Formula; Space group; System; Functional; Remark; Result
m-HfO₂; -; fluorine substitutional on oxygen neighboring a titanium substitutional on hafnium, charge -1, spin 1, on the O site with 3 Hf at a mean 2.08 Å, about C1 symmetry, nucleus: Hf with 7 O at 2.07 to 2.27 Å, 3.31 Å from the atom with the most spin; PBEsol on HSE06 geometries; -; site spin magnetisation (Voronoi-cell integration) 0.023 electrons
4H-SiC; P63mc; Mo on Si's site, 4H polytype, charge 0, spin 1, on the quasi-cubic site of Si, about C3v symmetry, nucleus: Si with 4 C at 1.86 to 1.89 Å, 3.12 Å from the atom with the most spin, mean of 9 alike; r2SCAN on HSE06 geometries; -; site spin magnetisation (Voronoi-cell integration) 0.019 electrons
HfO₄Zr; #7; yttrium substitutional on zirconium, polar orthorhombic phase, Hf and Zr in alternate (001) planes, charge +1, spin 1, about C1 symmetry, nucleus: Hf with 7 O at 2.05 to 2.22 Å, 3.69 Å from the atom with the most spin; HSE06 hybrid DFT; a lower, rearranged state exists; "site spin magnetisation (Voronoi-cell integration) -0.019 electrons; s contribution to the site's PAW-sphere spin magnetisation -0.001 electrons; l = 1 component of the spin population in the atom's PAW sphere -0.001 electrons; d-projected spin magnetization within the atom's PAW sphere -0.019 electrons"
h-BN; P63/mmc; C on B's site next to a vacancy of B, at the measured lattice, charge 0, spin 1, about Cs symmetry, nucleus: N with 3 B at 1.44 to 1.46 Å, 2.39 Å from the atom with the most spin; r2SCAN on HSE06 geometries; not fully relaxed; site spin magnetisation (Voronoi-cell integration) 0.042 electrons
diamond cubic Si; Fd-3m; interstitial Cu, charge 0, spin 1/2, about Td symmetry, nucleus: Si with 4 Si at 2.36 Å, 4.69 Å from the atom with the most spin, mean of 4 alike; DD-PBE0 on HSE06 geometries; probably depends on the cell's size; site spin magnetisation (Voronoi-cell integration) 0.004 electrons
Ge-I; -; substitutional copper impurity, at the measured lattice, charge -1, spin 1, about C3v symmetry, nucleus: Ge with 4 Ge at 2.44 to 2.45 Å, 3.96 Å from the atom with the most spin, mean of 3 alike; DD-PBE0 on HSE06 geometries; "the ground state is unsure; probably depends on the cell's size; sensitive to the k-mesh"; site spin magnetisation (Voronoi-cell integration) 0.018 electrons
α-Al2O3; R-3c; Hf on Al's site next to Hf on Al's site, charge +1, spin 1/2, about D3 symmetry, nucleus: Hf with 6 O at 2.01 to 2.15 Å, part of the defect and with the most spin, mean of 2 alike; PBEsol on HSE06 geometries; -; site spin magnetisation (Voronoi-cell integration) 0.323 electrons
m-O₂Zr; -; lanthanum substitutional on zirconium neighboring an oxygen vacancy, charge -2, spin 1/2, on the O site with 3 Zr at a mean 2.09 Å, about C1 symmetry, nucleus: Zr with 7 O at 2.11 to 2.26 Å, 3.27 Å from the atom with the most spin; r2SCAN on HSE06 geometries; -; site spin magnetisation (Voronoi-cell integration) 0.142 electrons